Q: What does HSE06 give for an N dangling bond (backed by two Si) near the interface of SiO2 on Si3N4 (6.6 Å into the amorphous Si3N4 from interface 2) (remark: one site in one model; shallow levels aren't counted)?
A: The thermodynamically stable charge state with EF at the valence band maximum of amorphous Si₃N₄ is 1 e and the q(EF = E_CBM), a-Si₃N₄ is -1 e.